We ran r2SCAN on Au on a lattice site (Au_Si) in c-Si (in the q = +1 charge state) (remark: rough, as its electronic state depends on the k-points) and found that its Au displacement from the ideal lattice site is 0.15 Å.